Simulation summary

rock-salt SnTe (space group Fm-3m) / GGA-PBEsol / longitudinal wave velocity of the polycrystalline aggregate 3.669 km/s / polycrystalline shear wave velocity 2.166 km/s / Debye temperature ΘD from the average sound velocity 227.2 K; vs measured: longitudinal speed of sound 3250 m/s (ultrasonic pulse echo), transverse speed of sound 1750 m/s (ultrasonic pulse echo), Debye temperature 140 K (cubic)
Mg2Pb (space group Fm-3m) / AM05 / longitudinal wave velocity of the polycrystalline aggregate 3.473 km/s / polycrystalline shear wave velocity 1.954 km/s / Debye temperature ΘD from the average sound velocity 215.5 K; vs measured: Debye temperature 244 K